ωB97X-D3(BJ) run on gaseous Sb(NCO)3, name: tris(isocyanato)antimony finished: antimony–nitrogen distance (centre to ligand) = 2.010 Å, smallest angle between two Sb–N bonds at the same Sb atom = 94 degrees, largest N–Sb–N bond angle = 96 degrees